compound, space group, case, theory, remark, result, expt.
Nb2Mo3Si10, "Fmmm, orthorhombic", "(010) facet, film thickness 8.0 Å", DFT (PBEsol), -, surface energy 2.3 J/m2, -
Ni2In3Sn, Pn-3m, -, SevenNet-l3i5 (machine-learned potential), -, formation energy per atom -0.2 eV/atom, -
Ti3Ir2Zn3, "P-62m, hexagonal", "(10-10) facet, film thickness 6.0 Å", r2SCAN meta-GGA, -, work function Φ 4.1 eV, -
Li2MgSi, F-43m, "Pb substituting for Li (next to 4 Li and 4 Si), 1 in 32", r2SCAN meta-GGA, -, lattice parameter a 6.416 Å; mean dopant–neighbour distance over the 8 closest atoms 2.908 Å; change in cell volume per atom 2.611 %, -
Ta2Si, Pnma, "(100) surface, 16.8 Å film", HSE06 hybrid DFT, -, calculated energy band gap 0.0 eV, "bulk Ta2Si (I4/mcm): band gap 0 eV (metallic, no gap)"
SrBe2PAs, "I4mm, tetragonal", "(100) facet, film thickness 5.6 Å", HSE03, "doubtful: the cells may differ in a second way, such as a distortion that only some of them made, so their differences needn't come from the stated change", E_vac − E_VBM 4.0 eV, -
LaScNiS3, "P2_1/m, monoclinic", "neutral missing nickel atom (v_Ni), 24-atom supercell", mBEEF, doubtful, total spin magnetic moment of the cell 0.329 Bohr magnetons; largest single-site spin moment (m_max) 0.148 Bohr magnetons, -
Ta4MoS3Se7, "Cm, monoclinic", "arsenic atom occupying a sulfur lattice site (As_S) (site 3 of 3), 1 out of 9", r2SCAN+D3(BJ), -, lattice parameter a 5.865 Å; b-axis lattice constant 3.386 Å; cell length c 31.61 Å; mean dopant–neighbour distance over the 3 closest atoms 2.547 Å; change in cell volume per atom 0.115 %, -
ScSbSe3, P21/m, "sheet, 1 layer", vdW-DF-C09, -, E_vac − E_VBM 5.5 eV, -
Cu2HfSe3, "P2_1/m, monoclinic", "isolated sheet, number of layers: 1", MACE-MPA-0+D3(BJ) (machine-learned potential), -, cleaving energy 0.6 J/m2, -
Sr6GeN2, C2/m, -, HSE12s, -, density of states within about 0.2 eV of the Fermi energy 0.464 states/eV per atom, -
Ag5Pb2O6, "P-31m, trigonal", "neutral boron in an interstitial position (B_i), 26-atom supercell", r2SCAN meta-GGA, -, density of states within about 0.4 eV of the Fermi energy 0.063 states/eV per atom, -
CaCuZnAl, "R3m, rhombohedral", "(11-20) facet, film thickness 8.5 Å", DFT (PBEsol), -, density of states within about 0.2 eV of the Fermi energy 0.506 states/eV per atom, -
NbPtB, "Cmcm, orthorhombic", "phosphorus atom occupying a boron lattice site (P_B), 1 out of 10", r2SCAN meta-GGA, -, density of states within about 0.4 eV of the Fermi energy 0.389 states/eV per atom, -
CaRhSb2, "P4/nmm, tetragonal", -, v2-sregTM, doubtful, density of states within about 0.2 eV of the Fermi energy 0.700 states/eV per atom, -
Ti4Ir2Co, "R-3m, rhombohedral", "(0001) facet, film thickness 13.8 Å", BEEF-vdW, -, density of states within about 0.2 eV of the Fermi energy 0.813 states/eV per atom; spin polarization P close to the Fermi level 34.88 %; largest single-site spin moment (m_max) 0.985 Bohr magnetons, -
TaMo2S3Se3, "Cm, monoclinic", "neutral missing selenium atom (v_Se) (site 2 of 3), 27-atom supercell", DFT-LDA, -, density of states within about 0.4 eV of the Fermi energy 0.419 states/eV per atom, -
Fe5Pt4Pd, "P2/m, monoclinic", -, EAM (force field), -, G_Hill 58.36 GPa; Young's modulus (Voigt–Reuss–Hill average) 160.0 GPa; Poisson's ratio (Voigt–Reuss–Hill average) 0.371; polycrystalline longitudinal sound velocity 4.351 km s⁻¹; aggregate shear-wave velocity VS 1.972 km s⁻¹; Debye temperature derived from elastic moduli 282.2 K, -
LaNi9In2, P4/mbm, "(100) surface, 8.2 Å film", r2SCAN meta-GGA, -, work function Φ 4.4 eV, -
Mn2Ga5, -, "thin film exposing the (100) face, thickness of about 9 Å, with substitution of the outermost Ga by In", DFT (PBEsol), -, total magnetic moment per atom 0.7 Bohr magnetons per atom, -
PdSnSe4, "C2/m, monoclinic", -, PET-MAD-S 1.6 (machine-learned potential), doubtful: it includes the strain energy of another functional's geometry, formation energy per atom -0.3 eV/atom, -
Ca4Mg3H14, P31m, "neutral Mg-on-Ca antisite (site 2 of 2), 63-atom cell, from the pure elements", rSCAN, doubtful: it includes the strain energy of another functional's geometry, formation enthalpy 1.8 eV, -
LaIr2Al2, "P4/nmm, tetragonal", "(100) facet, film thickness 12.8 Å", optB88-vdW, -, calculated energy band gap 0.0 eV, -
Ti3PN, "Cmcm, orthorhombic", "(110) facet, film thickness 9.1 Å", r2SCAN meta-GGA, -, work function Φ 3.7 eV, -
Sb2STe2, "R-3m, rhombohedral", "germanium atom occupying an antimony lattice site (Ge_Sb), 1 out of 14", DFT-LDA, doubtful: it includes the strain energy of another functional's geometry, substitution energy 0.5 eV, -
ThPtAl, "P-62m, hexagonal", "(10-10) facet, film thickness 18.7 Å", HSE06 hybrid DFT, doubtful: it includes the strain energy of another functional's geometry, surface energy 1.6 J/m2, -
CdInGaSe2Te2, "C2, monoclinic", -, r2SCAN meta-GGA, -, conduction-band effective mass 0.15 m_e, -
MgCdTe2, "Pmm2, orthorhombic", "bismuth atom occupying a tellurium lattice site (Bi_Te) (site 6 of 6), doped with 16.7% bismuth", DFT (PBEsol), doubtful, total spin magnetic moment of the cell 0.318 Bohr magnetons; largest single-site spin moment (m_max) 0.116 Bohr magnetons, -
Ir3RhAl4, "I4/mmm, tetragonal", "(100) facet, film thickness 8.4 Å", r2SCAN meta-GGA, -, surface energy 2.1 J/m2, -
CdSn2I6, "C2/m, monoclinic", -, DFT-LDA, -, calculated minimum direct band gap 2.014 eV, -
Zn3Mo2O9, "P2_1/m, monoclinic", "gallium atom occupying a molybdenum lattice site (Ga_Mo) (site 2 of 2), 1 out of 4", r2SCAN meta-GGA, -, lattice parameter a 7.674 Å; b-axis lattice constant 7.043 Å; cell length c 8.299 Å; mean dopant–neighbour distance over the 4 closest atoms 1.842 Å; change in cell volume per atom -2.103 %, -
Sc5TiAs6, "C2/m, monoclinic", "(010) facet, film thickness 5.7 Å", MACE-MPA-0 (machine-learned potential), -, surface energy 1.3 J/m2, -